Computed values

Compound & Symmetry & Method & Result \\
\hline
Ga7AlSbP2As5 & Pm & GFN1-xTB (tight binding) & shear modulus (VRH average) 29.95 GPa; E_Hill 77.08 GPa; maximum phonon frequency at Γ (simulation cell) 370.5 1/cm \\
ScInO3 & R3c & MACE-MPA-0 (machine-learned potential) & elastic stiffness c44 70.90 GPa; Poisson's ratio ν_H in the Hill approximation 0.308; speed of sound (longitudinal, polycrystalline) 6.857 km/s; v_t (polycrystal) 3.614 km/s; Debye temperature (elastic) 516.7 K \\